Simulation summary

antipolar o-ZrO₂ (100) film (Pbca, freestanding, 6 cation layers thick), indexed on a 10.1 × 5.3 × 5.1 Å cell, at -3% biaxial strain, bare
functional: LDA on r2SCAN+rVV10 geometries
remark: not checked against measurements; it may have no barrier to the lower form; only metastable
γ_surf (mean of both faces, relative to the equally strained crystal): 2.19 J/m²
ΔE vs. unstrained bulk m-phase (P21/c): 628.0 meV per cation
vacuum-level difference ΔE_vac between the two sides (absolute value): 0.03 eV

Co (P6₃/mmc), (2-1-10)-oriented surface, unreconstructed, terrace ending in a close pair of planes, vicinal to (10-10), second lowest-energy edge termination in PBEsol, whose least coordinated atom is Co with 5 neighbours
functional: r2SCAN+rVV10 on rescaled PBEsol geometries
remark: not checked against measurements; a single point with large forces left, so relaxing it would change the energy
γ_surf: 3.30 J/m²
expt.: Co (Fm-3m): mean surface energy = 2.282 J/m² (high temperature, near melting point)

a free-standing (111) film of 5 cation layers cut from non-polar orthorhombic (Pbcn) HfO2, indexed on a 4.9 × 5.7 × 5.2 Å cell, at -1.5% biaxial strain, bare
functional: r2SCAN+rVV10
remark: not checked against measurements; it may have no barrier to the lower form; only metastable
γ_surf (mean of both faces, relative to the equally strained crystal): 1.80 J/m²
ΔE vs. unstrained bulk m-phase (P21/c): 662.2 meV per cation
E_rel with respect to the lowest minimum located for this film: 114 meV per cation
vacuum-level difference ΔE_vac between the two sides (absolute value): 0.14 eV

Pt (Fm-3m), (3 -1 1) facet, unreconstructed, vicinal to (100)
functional: LDA on rescaled PBEsol geometries
remark: not checked against measurements
γ_surf: 2.37 J/m²

unsupported (111) thin film of fluorite-structured CeO₂ (Fm-3m) with 5 cation layers, with 3 HF taken up on each face per 51 Å² cell
functional: one-shot HSE06 on r2SCAN+rVV10 orbitals and geometries
remark: not checked against measurements
γ_surf (mean of both faces, relative to the crystal and free HF at 0 K): -0.33 J/m²
energy referenced to the cubic fluorite bulk (Fm-3m) and gaseous HF at 0 K: -103.9 meV per cation
total-energy change on adsorption per HF added to the pristine slab (negative if stabilizing): -1.198 eV

unsupported (110) nanosheet comprising 8 cationic layers of m-Hf₀.₅Zr₀.₅O₂ (P21/c), Hf and Zr in alternate planes, with 1 × (O added as a peroxide) on each face per 38 Å² cell
functional: LDA on r2SCAN+rVV10 geometries
remark: not checked against measurements
γ_surf (mean of both faces, relative to the crystal and free O2 at 0 K): 1.55 J/m²
energy above the monoclinic bulk (space group P21/c), with O₂ referenced to the free molecule at 0 K: 462.8 meV per cation
relative energy of the parent bulk polymorph, referenced to bulk monoclinic P21/c: 0.3 meV per cation
ΔE_rxn for bare film + O₂ → surface peroxide, per O added (negative if exothermic): -0.208 eV
vacuum-level difference ΔE_vac between the two sides (absolute value): 0.07 eV

unsupported 4-cation-layer slab model of the rutile (P42/mnm) GeO₂ (110) surface, 2×1 cell, with 1 × (O replaced by 2 F) on each face per 36 Å² cell
functional: PBEsol on r2SCAN+rVV10 geometries
remark: not checked against measurements
γ_surf (mean of both faces, relative to the crystal and free HF and H2O at 0 K): 0.39 J/m²
formation energy relative to bulk rutile (P42/mnm) phase and gas-phase HF and H₂O at 0 K: 109.3 meV per cation
reaction energy ΔEr of the pristine film with HF, releasing H₂O, per O replaced by 2 F (negative if favourable): -1.359 eV
vacuum-level difference ΔE_vac between the two sides (absolute value): 0.00 eV

Ni (Fm-3m), (3 -1 1) surface, unreconstructed, vicinal to (100)
functional: RPBE on rescaled PBEsol geometries
remark: not checked against measurements
γ_surf: 2.02 J/m²

TiN (Fm-3m), titanium-terminated (111) face, unreconstructed
functional: r2SCAN+rVV10 on rescaled PBEsol geometries
remark: not checked against measurements
γ_surf (chemical potentials midway between the pure elements' limits): 4.32 J/m²

free-standing (0001) film of 6 cation layers cut from hexagonal (P-3m1) La₂O₃, indexed on a 3.9 × 3.9 × 6.1 Å cell, 2×2 cell, bare
functional: r2SCAN on r2SCAN+rVV10 geometries
remark: not checked against measurements
γ_surf (mean of both faces): 0.79 J/m²
relative energy vs. bulk hexagonal P-3m1 phase: 219.8 meV per cation
vacuum-level difference ΔE_vac between the two sides (absolute value): 0.00 eV

a free-standing (-201) film of 6 cation layers cut from θ (C2/m) Al2O3, indexed on a 11.8 × 2.9 × 5.6 Å cell, 2×1 cell, with 2 HF taken up on each face per 41 Å² cell
functional: one-shot HSE06 on r2SCAN+rVV10 orbitals and geometries
remark: not checked against measurements
γ_surf (mean of both faces, relative to the crystal and free HF at 0 K): -0.41 J/m²
energy above the bulk α polymorph (corundum, R-3c) plus free HF at 0 K: -43.3 meV per cation
parent-phase energy relative to α-corundum (R-3c): 45.1 meV per cation
total-energy change on adsorption per HF added to the pristine slab (negative if stabilizing): -2.143 eV